DFT results

r²SCAN gives the Gd_In defect in ordered In₀.₂₅Al₀.₇₅As (#215) (an ordered alloy) a shortest Gd–As bond length, q = 0 of 2.75 Å and a displacement of Gd from the lattice site in charge state 0 of 0.03 Å.